At the r2SCAN+rVV10 level, CoNiB$_{2}$ (space group No. 38) (external pressure of 4 GPa) shows a density of states within about 0.2 eV of the Fermi level of 0.472 states/eV per atom, a mean Fermi velocity of 3.581 10⁵ m/s, a Drude plasma energy (mean over directions) of 5.081 eV and a resistivity times mean free path, ρλ (mean over directions) of 7.924 10⁻¹⁶ Ω m². According to PBEsol, Ca2Cu2AsSb (space group P-6m2) has a density of states within about 0.2 eV of the Fermi level of 0.197 states/eV per atom, a shear modulus (Hill average) of 39.92 GPa, a Young's modulus (Hill average) of 98.99 GPa, an elastic constant C11 of 155.8 GPa, an elastic constant C12 of 55.41 GPa and an elastic constant C13 of 32.69 GPa. According to HSE06, LaCoZn (space group No. 187) (lattice fixed to that of LaIrZn) (remark: doubtful: the cells may be in different spin or electronic states, so their differences needn't come from the stated change) has a density of states within about 0.2 eV of the Fermi level of 0.718 states/eV per atom. According to LDA, Mg$_{3}$CuGa$_{3}$Ge$_{2}$ (space group No. 189) has a density of states within about 0.2 eV of the Fermi level of 0.286 states/eV per atom. At the optB88-vdW level, Pt$_{3}$SeS$_{3}$Te$_{2}$ (space group No. 156) ((0001)-plane biaxial strain: +2.4%, cell clamped out of plane) shows a density of states within about 0.2 eV of the Fermi level of 0.401 states/eV per atom. At the HISS level, Ba$_{2}$Pd$_{2}$SiGe$_{5}$ (space group No. 38) (shear strain of +3.6% between the [010] and [100] directions) shows a density of states within about 0.2 eV of the Fermi level of 0.291 states/eV per atom and a shear stress of 0.848 GPa. At the HISS level, NbW$_{4}$Mo (space group No. 12) shows a density of states within about 0.2 eV of the Fermi level of 0.273 states/eV per atom. At the MS1 level, Nb$_{2}$CSi (space group No. 31) shows a density of states within about 0.2 eV of the Fermi level of 0.351 states/eV per atom. At the BLYP level, Ba$_{2}$Au$_{3}$Pb (space group No. 25) shows a density of states within about 0.2 eV of the Fermi level of 0.483 states/eV per atom. According to mBEEF, MoRuIrO$_{6}$ (space group No. 156) (+1% (0001) biaxial strain) has a density of states within about 0.2 eV of the Fermi level of 0.241 states/eV per atom, a spin polarisation near the Fermi level of 8.10 %, a largest spin moment on one atom of 1.791 μB, an energy relative to the unstrained cell of 2.911 meV/atom and a mean in-plane stress, positive in tension of 5.287 GPa. According to PBEsol, Cr6N (space group P-31m) (on the lattice of Cr6O) has a density of states within about 0.2 eV of the Fermi level of 1.131 states/eV per atom. According to HSE06, CaZnAg$_{4}$ (space group No. 216) has a density of states within about 0.2 eV of the Fermi level of 0.454 states/eV per atom.